DFT results

Compound; Space group; Functional; Remark; Calculated energy gap [eV]
NaLiBa₂F₆; Fm3̄m; HSE; -; 8.48
Mg₇Zn; C2/m; r²SCAN; -; 0.00
DyPt₂In; P6₃/mmc; GGA-PBE; 4f levels left out; 0.00
CsTl₂TaS₄; I4̄2m; HSE; -; 3.50
Na₂SiS₃; Cmc2₁; HSE; -; 4.19
Ti₄NiSb₄; C2/m; r²SCAN; -; 0.00
CsLiGe2; Fd-3m; HSE; -; 0.97
TaBrCl₄; Pmmn; HSE; -; 4.01